Simulation summary

## O(2×1)/Mo(110) with threefold-hollow adsorption at θ_O = 0.5, surface Mo atom (bonded to 2 O and 10 Mo, and to O of the adsorbate; 1.1 Å below the adsorbate-free surface's top heavy atom) beside intact adsorbed W(CO)6, surface coverage 0.89 nm⁻²
PBEsol ΔSCF on r2SCAN+rVV10 geometries results
remark: its lab check passed, but had no case like this; at best metastable, as a reacted form is lower
binding energy of the Mo 3d5/2 photoemission line (zero at the Fermi level, calibrated using one measured line): 228.24 eV
XPS chemical shift of Mo 3d5/2 from the substrate component: 0.35 eV